[HSE06] YAl2GaN4 (space group Cmmm): calculated E_gap = 3.26 eV
[GFN1-xTB (tight binding)] B2PAs (space group R3m), ε_biax = +2.4% in the (10-10) plane, all other strains zero: hole effective mass (harmonic mean over directions) = 0.225 m₀, energy difference ΔE with respect to the unstrained lattice = 17.46 meV per atom, direction-averaged in-plane stress σip (positive for tension) = 8.799 GPa
[PBEsol] V2WCr2 (space group R-3m): lowest zone-center optical phonon frequency (negative if imaginary) = 214.3 cm⁻¹
[PBEsol] Ga2AsSb (space group R3m), -1% biaxial strain in the (10-10) plane: volume = 25.3 A^3/atom
[r2SCAN] CaBiSe2F (space group P4/nmm): volume = 23.9 A^3/atom
[MACE-MPA-0+D3(BJ) (machine-learned potential)] ScCuHfSe4 (space group Imma): Voigt–Reuss–Hill shear modulus = 21.13 GPa, Young's modulus E in the Hill approximation = 57.62 GPa, polycrystalline Poisson's ratio ν (Hill average) = 0.363, longitudinal sound speed in the polycrystalline material = 3.938 km s⁻¹, transverse sound velocity vt of the polycrystalline aggregate = 1.824 km s⁻¹, Debye temperature derived from elastic moduli = 216.6 K
[PET-OMat-S (machine-learned potential)] La3LuRu4Sn2 (space group Amm2): volume = 22.9 A^3/atom
[HSE06] Mg4Zr4Pd7Pt (space group Cm): calculated E_gap = 0.00 eV
[vdW-DF3-opt2] AuCu5P (space group P4/mmm): volume = 13.2 A^3/atom
[r2SCAN] Ba2HgSbBi (space group Cmc21), (001) plane strained biaxially by -1.5%: longest Ba–neighbour distance in the first coordination sphere = 3.562 angstrom, perpendicular strain ε⊥ along the (001) normal = 2.037 %
[HSE12s] CoPd2PtTe6 (space group R-3), 1.5 GPa: near-Fermi-level density of states (DOS, window half-width ≈ 0.2 eV) = 0.332 states/eV per atom
[r2SCAN] Fe3Al4 (space group C2/m): near-Fermi-level density of states (DOS, window half-width ≈ 0.4 eV) = 0.490 states/eV per atom, maximum spin magnetic moment on a single atom = 2.343 μB
[PET-OMat-S (machine-learned potential)] V2Pd2GeSi (space group Pmc21), on the lattice of Ta2Pd2GeSi: Voigt–Reuss–Hill shear modulus = 44.92 GPa, Young's modulus E in the Hill approximation = 119.4 GPa, polycrystalline Poisson's ratio ν (Hill average) = 0.329, longitudinal sound speed in the polycrystalline material = 4.896 km s⁻¹, transverse sound velocity vt of the polycrystalline aggregate = 2.470 km s⁻¹, Debye temperature derived from elastic moduli = 329.9 K
[PBEsol+DMFT] Ti6CrMn5 (space group Cmmm): max. long-lived d moment (PM state) = 1.313 μB, maximum instantaneous local moment of a d shell = 2.359 μB, mass enhancement m*/m = 1.892
[GFN1-xTB (tight binding)] TiMoSi6C8 (space group R3m), at 20 GPa: near-Fermi-level density of states (DOS, window half-width ≈ 0.4 eV) = 0.354 states/eV per atom
[PBEsol] Cu2ZnGeSTe3 (space group Cm), (001) plane strained biaxially by -2.4%: volume = 23.8 A^3/atom
[TM] weberite-type Gd3NbO7 (space group C2221), shear strain of +1.5% between the [010] and [100] directions: maximum spin magnetic moment on a single atom = 6.749 μB
[optB86b-vdW] Co7Sn (space group Fm-3m): calculated E_gap = 0.00 eV
[r2SCAN] NaTaF6 (space group R-3m): strong-absorption onset (α = 10 μm⁻¹) = 7.021 eV, R(589 nm) = 3.823 %, n at 589 nm = 1.486, optical constant k at λ = 589 nm = 0.000, n at 193 nm = 1.822, optical constant k at λ = 193 nm = 0.000
[r2SCAN] Zr2C (space group P-3m1): elastic constant C13 = 45.32 GPa, elastic constant C33 = 226.4 GPa, elastic constant C44 = 19.44 GPa, polycrystalline Poisson's ratio ν (Hill average) = 0.312
[HSE06] Cd3Al2S5Se (space group R3): ΔHf = -0.92 eV/atom
[HSE06] BaGd2Se3 (space group C2/m), (100) plane strained biaxially by +0.8%: calculated E_gap = 0.00 eV
[vdW-DF] Ge6SnSe8 (space group R-3): conduction-band effective mass = 0.79 m₀
[HSE06+D3(BJ)] C2H4Sb4 (space group P21/c), (010) plane strained biaxially by -2%: near-Fermi-level density of states (DOS, window half-width ≈ 0.4 eV) = 0.119 states/eV per atom